- (101)-oriented α-cristobalite SiO₂ with a single-silanol surface concentration of 4.9 × 10¹⁴ cm⁻², O atom (in C6H18N3O3Zr; bonded to H and O; donating an H bond to O) of the adsorbed product of the step O-Zr(NMe2)3* + O3 → O-Zr(NMe2)2(NMeCH2-OOOH)* (earlier: Zr(NMe2)4 binds at O-H and loses NMe2 as HNMe2), coverage 0.61 per nm²: r2SCAN+rVV10 (remark: the product may have lower forms) O-H bond distance 0.98 Å, length of the O–O bond 1.40 Å, H-bond distance between its own H and the accepting O atom 1.77 Å, Δz above the uppermost heavy atom of the adsorbate-free surface 2.5 Å